rutile vanadium(IV) oxide, (101) surface plane, film thickness 4.8 Å by r²SCAN => work function 5.36 eV; vs lab value: VO2 (P21/c): work function = 4.81 eV
NiFeTi4, slab cut parallel to the (110) plane, about 8 Å thick, with copper in place of the outermost iron by vdW-DF3-opt2 => work function 4.33 eV
Co6HfSi6 (No. 191), (10-11) surface plane, film thickness 7.3 Å by r²SCAN => work function 5.05 eV
Pt8PdAl2 (C2/m), (001) surface, 11.9 Å film by PBEsol => work function 4.99 eV
AgCo (No. 156), (11-20) surface plane, film thickness 5.4 Å by r²SCAN => work function 4.19 eV
CuAgBaSb2 (No. 129), (100) surface plane, film thickness 7.1 Å by r²SCAN => work function 4.00 eV
CaYCu2Ga4 (Amm2), (110) surface, 8.9 Å film by HSE06 => work function 3.25 eV
NiAs-type IrSb, (11-20) surface plane, film thickness 12.0 Å by optPBE-vdW => work function 5.00 eV
NbFr2Br6 (No. 225), (110) surface plane, film thickness 11.4 Å by r²SCAN => work function 4.27 eV
Cu3YSr2O6 (No. 123), (101) surface plane, film thickness 10.7 Å by BEEF-vdW => work function 3.83 eV
β-platinic oxide, (001) surface plane, film thickness 4.7 Å by r²SCAN => work function 5.58 eV
Ga4In4Mg (No. 139), (001) surface plane, film thickness 7.1 Å by PBEsol => work function 3.91 eV
SnAu (No. 62), (100) surface plane, film thickness 17.3 Å by LDA => work function 4.54 eV
InCuAg4 (No. 156), (11-20) surface plane, film thickness 5.9 Å by AM05 => work function 4.03 eV
Sn2Cu2Pd (No. 187), (11-20) surface plane, film thickness 8.8 Å by HSE06 => work function 4.60 eV
Au6RuHf2 (No. 12), (001) surface plane, film thickness 6.2 Å by HSE06 => work function 4.67 eV
Ni5MgP2 (No. 71), (010) surface plane, film thickness 6.4 Å by PBEsol => work function 4.34 eV
MnFeGe (Pnma), (001) surface, 11.2 Å film by HISS => work function 4.10 eV
Au4Y2Mg3, slab cut parallel to the (10-10) plane, ~8 Å thick, indexed on the ordered crystal's axes, outermost Au replaced by Ag by PBEsol => work function 3.44 eV
Mo2WTa3 (No. 123), (101) surface plane, film thickness 6.1 Å by HSE06 => work function 3.85 eV
In3Sr2 (No. 43), (100) surface plane, film thickness 8.5 Å by PBEsol => work function 2.88 eV
TcV (No. 221), (110) surface plane, film thickness 10.6 Å by r2SCAN+SOC => work function 4.68 eV
PtBa4P (No. 15), (001) surface plane, film thickness 12.7 Å by r2SCAN+SOC => work function 2.33 eV
Zr3YC2S2 (No. 156), (11-20) surface plane, film thickness 3.4 Å by HSE06 => work function 3.21 eV